At the harmonic transition-state theory on rev-vdW-DF2 level, splitting of CH2C(C)C(CH2)O* into co-products CH2CO* and CH2CC* on the (10-11) face of ruthenium (remark: this method missed its lab check on barriers) shows a log10 of the forward rate constant in s⁻¹ (200 °C) of 6.5, a log10 of the forward rate constant in s⁻¹ (300 °C) of 7.8, a log10 of the forward rate constant in s⁻¹ (400 °C) of 8.7 and a log10 of the backward rate constant in s⁻¹ (300 °C, per site at unit coverages) of 5.4.
At the harmonic transition-state theory on rev-vdW-DF2 level, the CCHC(C)O* + O* → CCC(C)O* + OH* step on the (321) surface of Mo (remark: this method missed its lab check on barriers) shows a log10 of the forward rate constant in s⁻¹ (200 °C, per site at unit coverages) of -5.5, a log10 of the forward rate constant in s⁻¹ (300 °C, per site at unit coverages) of -2.2, a log10 of the forward rate constant in s⁻¹ (400 °C, per site at unit coverages) of 0.1 and a log10 of the backward rate constant in s⁻¹ (300 °C, per site at unit coverages) of 4.3.